silanol-terminated SiO2(101) in the α-cristobalite structure, αOH = 4.9 OH/nm² (single silanols only), reaction O-V(C5H5)* + H2O → O-V(OH)* + CpH (co-reactant's ligand exchange; following O-H* + VCp2 → O-V(C5H5)* + CpH; the grafted V is bonded to one O and one OH of the surface), 1.63 nm² cell | RPBE//r²SCAN+rVV10 (remark: not checked against measurements) | energy of adsorption before reaction, with negative values for bound states -0.36 eV | net reaction energy including product desorption, from separated reactants to separated products 0.66 eV | energy of the separated products relative to the separated reactants, at the best site found 0.65 eV | energy of the adsorbed products relative to the separated reactants, before desorption 0.08 eV | E_des of the gaseous product 0.58 eV
Cl-covered Ge(111), reaction GeCl2(g) + Cl* → GeCl3* (insertion in a surface bond) at a surface Ge atom, 1.25 nm² cell | HSE06-D3(BJ)//r²SCAN+rVV10 (remark: not checked against measurements) | energy of adsorption before reaction, with negative values for bound states -0.40 eV | reaction energy from separated reactants to product -0.38 eV